{"compound": "amorphous InGaZnO4", "system": "O atom (bonded to 2 In and 1 Ga; 3.92 Å from the defect) at an O vacancy holding two H (charge +2; as one H on metal and a hydroxyl; the missing O was bonded to 2 In, 1 Ga and 1 Zn; nearest metals Ga at 2.0 Å, In at 2.2 Å, Zn at 2.5 Å, In at 2.5 Å and Zn at 3.2 Å)", "method": "r²SCAN", "remark": "such values missed their lab check; a learned potential made the glass", "¹⁷O quadrupolar coupling constant C_Q [MHz]": 4.04, "ηQ": 0.72}